First-principles data

At the DFT-r2SCAN level, orthorhombic Pd3Au (Pmm2) shows an enthalpy of formation of -0.02 eV per atom.

According to DFT-r2SCAN, AgBiS (Pnma) has an enthalpy of formation of -0.11 eV per atom.

According to DFT-r2SCAN, Sc2InGaN4 (Pm) has an enthalpy of formation of -1.10 eV per atom.

At the DFT-PBEsol level, hexagonal MgTiAu2 (P63/mmc) shows an enthalpy of formation of -0.41 eV per atom.

At the PET-OMat-S (machine-learned potential) level, cubic NiCu2Zn (Fm-3m) shows an enthalpy of formation of -0.05 eV per atom.

According to DFT-r2SCAN, TaNb2N3 (P63mc) has an enthalpy of formation of -0.90 eV per atom.

At the MACE-MPA-0 (machine-learned potential) level, trigonal ZrWN (P31m) shows an enthalpy of formation of -0.70 eV per atom.

At the DFT-r2SCAN level, tetragonal LiCuIn2Te4 (I-42m) shows an enthalpy of formation of -0.57 eV per atom.

According to DFT-PBEsol, monoclinic GaInF4 (C2/c) has an enthalpy of formation of -2.32 eV per atom.

According to optPBE-vdW, CoAlSb (F-43m) has an enthalpy of formation of -0.26 eV per atom.

According to vdW-DF2, cubic Mg2HgSn (Fm-3m) has an enthalpy of formation of -0.03 eV per atom.

According to DFT-r2SCAN, GaAlPSb (Pmm2) has an enthalpy of formation of -0.36 eV per atom.

According to MACE-MPA-0 (machine-learned potential), Y4AuZn (P4/mmm) has an enthalpy of formation of -0.39 eV per atom.

At the DFT-PBEsol level, K3RbBeP2 (R3m) shows an enthalpy of formation of -0.35 eV per atom.

At the PET-OMAD-S (machine-learned potential) level, monoclinic Sc4Ga7Si (Cm) shows an enthalpy of formation of -0.47 eV per atom.

At the DFT-r2SCAN level, trigonal NbWS2Te2 (P3m1) (remark: doubtful: it includes the strain energy of another functional's geometry) shows an enthalpy of formation of -0.59 eV per atom.

According to DFT-r2SCAN, monoclinic Cs2AuCuSe2 (C2/m) has an enthalpy of formation of -0.89 eV per atom.

At the DFT-HSE06 level, tetragonal Rb2AuF5 (P4/mmm) shows an enthalpy of formation of -1.96 eV per atom.

At the DFT-r2SCAN level, orthorhombic K2MgBrClI2 (Immm) shows an enthalpy of formation of -1.88 eV per atom.

At the DFT-r2SCAN level, SrBe2PAs (I4mm) shows an enthalpy of formation of -0.78 eV per atom.

At the DFT (LDA) level, hexagonal RbAgS (P-6m2) shows an enthalpy of formation of -0.73 eV per atom.

At the DFT (LDA) level, monoclinic Cu2ZnSnSe3S (Cm) (remark: doubtful: it includes the strain energy of another functional's geometry) shows an enthalpy of formation of -0.40 eV per atom.

According to DFT-PBEsol, trigonal YAlPAs (P3m1) has an enthalpy of formation of -0.63 eV per atom.

At the RPA@r²SCAN level, orthorhombic Ta3Mo (Immm) shows an enthalpy of formation of -0.10 eV per atom.

According to mBEEF, ScPtP (P-6m2) has an enthalpy of formation of -1.32 eV per atom.

According to DFT-r2SCAN, rhombohedral Pb4SnTe5 (R-3m) has an enthalpy of formation of -0.46 eV per atom.

At the SCAN+rVV10 level, tetragonal ZrAgAl2 (P4/mmm) shows an enthalpy of formation of -0.44 eV per atom.

At the r²SCAN+D3(BJ) level, InSnSe3 (P-31m) shows an enthalpy of formation of -0.48 eV per atom.

According to DFT-PBEsol, monoclinic Cd2Si2P3As (C2) has an enthalpy of formation of -0.18 eV per atom.

At the mBEEF level, tetragonal Hf2SiGeO8 (I-4m2) shows an enthalpy of formation of -3.15 eV per atom.

According to HSE06+D3(BJ), Pt2TeS3 (P-3m1) (remark: doubtful: it relaxed to a cell whose proportions differ from the given one's by over 8%) has an enthalpy of formation of -0.49 eV per atom.

At the DFT-r2SCAN level, tetragonal Zr4RhGe (I422) shows an enthalpy of formation of -0.67 eV per atom.